Simulation summary

According to r2SCAN+rVV10 with HSE06 band edges, a F dopant on a Se site (F<sub>Se</sub>) in cubic yttrium zinc selenide Y<sub>2</sub>ZnSe<sub>4</sub> (space group Fd-3m, #227) (defect formation energy minimized over growth conditions) has a formation energy with Fermi level at valence band top (charge +1) of -0.63 eV and a formation energy with Fermi level at valence band top (charge 0) of 0.41 eV.
According to r2SCAN+rVV10 with HSE06 band edges, a Te monovacancy (V<sub>Te</sub>) in triclinic ZnIn<sub>2</sub>Te<sub>3</sub>Se (space group P1, #1) (Wyckoff position 1a at (0.64, 0.14, 0.26), chemical potentials most favourable to the defect) has a formation energy with Fermi level at valence band top (charge +2) of 1.22 eV, a formation energy with Fermi level at valence band top (charge +1) of 2.20 eV, a formation energy with Fermi level at valence band top (charge 0) of 1.60 eV, a formation energy with Fermi level at valence band top (charge -1) of 3.13 eV, a formation energy with Fermi level at valence band top (charge -2) of 4.44 eV and a formation energy with Fermi level at valence band top (charge -3) of 6.79 eV.
According to r2SCAN with HSE06 band edges, Fe on Mg's site in Ba2MgGa2P4 (space group C2/m) (in the growth that favours it most) has a formation energy with Fermi level at valence band top (charge +4) of 0.07 eV, a formation energy with Fermi level at valence band top (charge +3) of -0.06 eV, a formation energy with Fermi level at valence band top (charge +2) of 0.23 eV, a formation energy with Fermi level at valence band top (charge +1) of 1.01 eV, a formation energy with Fermi level at valence band top (charge 0) of 1.29 eV and a formation energy with Fermi level at valence band top (charge -1) of 2.95 eV.
According to r2SCAN with HSE06 band edges, N on O's site in Bi12SnO20 (space group I23) (site 8c at 0.39 0.39 0.39, in the growth that favours it most) (remark: further charges may be stable) has a formation energy with Fermi level at valence band top (charge +3) of -0.56 eV, a formation energy with Fermi level at valence band top (charge +2) of 1.11 eV, a formation energy with Fermi level at valence band top (charge +1) of 2.61 eV, a formation energy with Fermi level at valence band top (charge 0) of 3.49 eV and a formation energy with Fermi level at valence band top (charge -1) of 4.64 eV.